Simulation summary

tetragonal Cs$_{2}$UO$_{4}$(100) surface (space group I4/mmm), film thickness 10.9 Å
functional: r2SCAN+D3(BJ)-ATM
E$_{surf}$: 0.62 J/m^2

monoclinic MgCd$_{2}$Zn$_{4}$S$_{7}$ (space group Cm), neutral sulfur-site vacancy (V$_{\mathrm{S}}$) (site 1 of 7), vs. pure elements, 28 atoms/cell
functional: r2SCAN+D3(BJ)
formation energy: 4.41 eV